According to DFT (PBEsol), ordered SnTeSe₀.₅S₀.₅ [Pm] (remark: doubtful: two programs disagree under PBEsol) has a Drude plasma energy (mean over directions) of 2.764 eV.
At the DFT (r2SCAN) level, ordered Ba₀.₅Sr₀.₅GaAl [P4mm] shows a Drude plasma energy (mean over directions) of 2.467 eV, a Drude plasma energy (in the basal plane) of 2.964 eV, a Drude plasma energy (along c) of 0.825 eV, a resistivity times mean free path, ρλ (mean over directions) of 56.30 10⁻¹⁶ Ω m², a resistivity times mean free path, ρλ (in the basal plane) of 39.90 10⁻¹⁶ Ω m² and a resistivity times mean free path, ρλ (along c) of 317.0 10⁻¹⁶ Ω m².